DFT results

MACE-MPA-0 (machine-learned potential) gives CrMoC2 (space group P-6m2) a bulk modulus of 328 GPa.
EAM (force field) predicts that MgZrPd2 (space group Fm-3m) has a bulk modulus of 134 GPa.
PBEsol gives InAlAsSb (space group P4/mmm) (using the InGaAsSb cell parameters) a bulk modulus of 67 GPa.
PET-MAD-S 1.6 (machine-learned potential) gives InAl3As2Bi2 (space group P3m1) a bulk modulus of 52 GPa.
PBEsol gives ZrTiNi2Si2 (space group R3m) a bulk modulus of 164 GPa.
PBEsol predicts that SrRh2S6 (space group P-31m) has a bulk modulus of 93 GPa.
SevenNet-l3i5 (machine-learned potential) predicts that Rb3SbF6 (space group R3) has a bulk modulus of 26 GPa.
PBEsol gives NaBaAgHfS4 (space group I-4) a bulk modulus of 45 GPa.
PBEsol gives Sr2LaTaO6 (space group R-3) (using the Ba2LaTaO6 cell parameters) a bulk modulus of 99 GPa.
r2SCAN gives BaSrHgSi (space group F-43m) a bulk modulus of 35 GPa.
SevenNet-l3i5 (machine-learned potential) predicts that Pt5Ag (space group Cmmm) has a bulk modulus of 214 GPa.
Stillinger-Weber (force field) gives Hg6S5Te (space group C2) a bulk modulus of 63 GPa.